| Compound | Space group | Case | Method | Remark | Result |
|---|---|---|---|---|---|
| cubic CoSi$_2$ (cobalt disilicide) | Fm$\bar{3}$m, No. 225 | vanadium at an interstitial site | r²SCAN | not checked against measurements | formation energy relative to that of V's most stable site (extreme Co-rich limit, where a native defect costs no energy) 0.00 eV; formation energy relative to that of V's most stable site (extreme Si-rich limit, where a native defect costs no energy) 0.00 eV; formation energy relative to that of V's most stable site (chemical potentials midway between their two extremes) 0.00 eV |
| orthorhombic NiSi (nickel monosilicide) | Pnma, No. 62 | substitutional vanadium on the nickel site | r²SCAN | not checked against measurements | formation energy relative to that of V's most stable site (extreme Ni-rich limit, where a native defect costs no energy) 1.01 eV; formation energy relative to that of V's most stable site (extreme Si-rich limit, where a native defect costs no energy) 0.00 eV; formation energy relative to that of V's most stable site (chemical potentials midway between their two extremes) 0.00 eV |
| tetragonal CuAl$_2$ (copper dialuminide) | I4/mcm, No. 140 | substitutional vanadium on the aluminum site | RPBE | not checked against measurements; it's magnetic in only some functionals | formation energy relative to that of V's most stable site (extreme Cu-rich limit, where a native defect costs no energy) 0.00 eV; formation energy relative to that of V's most stable site (extreme Al-rich limit, where a native defect costs no energy) 0.24 eV; formation energy relative to that of V's most stable site (chemical potentials midway between their two extremes) 0.00 eV |